Simulation summary

When subsurface interstitial S under the Si-terminated MnP-type RhSi(011) surface (axes b < a < c, 1.3 S atoms/nm², most stable site up to 2.15 Å deep) is calculated with rev-vdW-DF2 (remark: metastable, as a structure with a displaced host atom lies over 1 eV lower), the height of S above the clean surface's top atoms is -2.06 Å, the distance from S to the nearest Si is 2.10 Å, the distance from S to the nearest Rh is 2.20 Å and the Bader charge of S is -0.76 e.
When S at a subsurface interstitial site of Ta(110) (S areal density 1.6 nm⁻², energetically preferred site in the top 2.15 Å of the solid) is calculated with rev-vdW-DF2 (remark: a host atom moved far off its site), the height of S above the clean surface's top atoms is -0.51 Å, the distance from S to the nearest Ta is 2.29 Å and the Bader charge of S is -1.43 e.
When an interstitial S atom beneath the ZrSi2(021) surface with Si termination (c < a < b, 1.6 S nm⁻², lowest-energy position down to 2.58 Å below the surface) is calculated with rev-vdW-DF2 (remark: metastable, as a structure with a displaced host atom lies over 1 eV lower), the height of S above the clean surface's top atoms is -2.58 Å, the distance from S to the nearest Si is 2.10 Å, the distance from S to the nearest Zr is 2.37 Å and the Bader charge of S is -1.42 e.